Relaxed structures from a DFT study of a free-standing 0.44 nm thick (110) film of Ru2Al3 (I4/mmm); 2 atomic layers

They can include metastable forms, forms that only their symmetry keeps from distorting, and reference structures, such as a clean host or a free molecule. Many lattices were held, and may come from another functional.

A film (6 Al and 4 Ru atoms), relaxed in PBEsol:
10
Lattice="4.3502 0 0 2.1751 7.1392 0 0 0 17.2" pbc="T T F"
Al 2.175 2.83 7.454
Al 4.35 4.309 7.454
Al 2.175 0 7.596
Ru 4.35 1.516 7.556
Ru 2.175 5.623 7.556
Al 0 0 9.604
Ru 2.175 1.516 9.644
Ru 4.35 5.623 9.644
Al 4.35 2.83 9.746
Al 2.175 4.309 9.746

A film (6 Al and 4 Ru atoms), relaxed in r2SCAN:
10
Lattice="4.3502 0 0 2.1751 7.1392 0 0 0 17.2" pbc="T T F"
Ru 4.35 1.527 7.539
Al 2.175 2.832 7.47
Al 4.35 4.307 7.47
Ru 2.175 5.612 7.539
Al 2.175 0 7.626
Al 0 0 9.574
Ru 2.175 1.527 9.661
Al 4.35 2.832 9.73
Al 2.175 4.307 9.73
Ru 4.35 5.612 9.661

A film (6 Al and 4 Ru atoms, net moment 1.5 μB), relaxed in r2SCAN:
10
Lattice="4.3502 0 0 2.1751 7.1392 0 0 0 17.2" pbc="T T F"
Ru 4.35 1.534 7.53
Al 2.175 2.829 7.468
Al 4.35 4.31 7.468
Ru 2.175 5.606 7.53
Al 2.175 0 7.633
Al 0 0 9.567
Ru 2.175 1.534 9.67
Al 4.35 2.829 9.732
Al 2.175 4.31 9.732
Ru 4.35 5.606 9.67
